DFT results

| Crystal | Space group | Theory | Bulk modulus K [GPa] |
|---|---|---|---|
| Nb3Co2Au3 | P4mm | r²SCAN | 180 |
| CsBaSiTe3 | C2/m | r²SCAN | 16 |
| Mn9Cu2Al5 | R-3m | r²SCAN | 83 |
| Ba2CaZn2 | I4/mmm | r²SCAN | 18 |
| AgTiO2F | Ima2 | r²SCAN | 139 |
| RhMo2O6 | P42/mnm | r²SCAN | 269 |
| LaPd11Ag24 | Cm | r²SCAN | 117 |
| Na2Mg2NiAl22Ti2O41 | C2/m | r²SCAN | 166 |
| ZnIn2(P2S6)2 | P2 | r2SCAN+rVV10 | 30 |
| Sc3CO2 | C2/m | PBEsol | 181 |
| Bi3Mn2SbSeS7 | P21/m | r2SCAN+rVV10 | 40 |
| K6Li4Ba5Mg5H30 | P1 | r²SCAN | 28 |
| HgCd3Te2Se2 | Pmn21 | r2SCAN+rVV10 | 47 |
| TiNb3S6 | P63/mcm | r2SCAN+rVV10 | 103 |
| MnHg8P14S | Cm | r2SCAN+rVV10 | 33 |
| Hf6CN5 | C2/m | r²SCAN | 273 |
| RhCuGa2 | P21 | r2SCAN+rVV10 | 161 |
| NaAl7Ge | P4/nmm | r2SCAN+rVV10 | 67 |
| OsSiS | Pmn21 | r2SCAN+rVV10 | 191 |
| Ge31MoAsTe7Se24 | Cm | r2SCAN+rVV10 | 39 |
| Cd2TiGeO6 | P21/c | r²SCAN | 213 |
| Pa2CF | R-3m | r2SCAN+rVV10 | 135 |
| MnPd15Se32 | P1 | r2SCAN+rVV10 | 43 |
| half-Heusler MnIrSb | - | r²SCAN | 138 |
| Al3VO6 | P-1 | r2SCAN+U | 196 |
| CuAg5 | P4/mmm | r²SCAN | 110 |
| Y12Co35AuB24 | Cmmm | r²SCAN | 204 |
| Be3ReO2(OH)N2 | Pm | r2SCAN+rVV10 | 207 |
| In3AlP4 | P-43m | r2SCAN+rVV10 | 76 |
| La5As4Se | Immm | r2SCAN+rVV10 | 73 |
| Ta3Ga7Al2 | C2/m | r²SCAN | 145 |
| LaAl3C3 | P63/mmc | r2SCAN+rVV10 | 152 |